DFT results

Compound; Space group; Method; Remark; Highest phonon wavenumber at q = 0 (without LO–TO splitting) [cm⁻¹]
InSeO3F; P21/m; PBEsol; without LO-TO splitting; 832
La6GeTe3S2; C2/m, no. 12; SevenNet-l3i5 (machine-learned potential); without LO-TO splitting; 214
Cu7GaSi2; I4/mmm, no. 139; MACE-MPA-0 (machine-learned potential); without LO-TO splitting; 325
CaY2O2; I4/mmm, no. 139; PBEsol; without LO-TO splitting; 517
Hf8Sn; I4/mmm; PBEsol; without LO-TO splitting; 146
BaPb4Se5; Immm, no. 71; PBEsol; without LO-TO splitting; 170
HfSn2S6; C2/m, no. 12; MACE-MPA-0+D3(BJ) (machine-learned potential); without LO-TO splitting; 336
ordered PdIn0.5Ga0.5; P4/mmm, no. 123; PET-MAD-S 1.6 (machine-learned potential); without LO-TO splitting; 183
Au5Ag4In2; Pbam, no. 55; r2SCAN; without LO-TO splitting; 157
CuAlSSe; Cc, no. 9; PET-OMat-S (machine-learned potential); without LO-TO splitting; 413
Co4Cu; I4/m, no. 87; MEAM (force field); without LO-TO splitting; 257
Mn2CoNi; I-4m2, no. 119; MEAM (force field); without LO-TO splitting; 257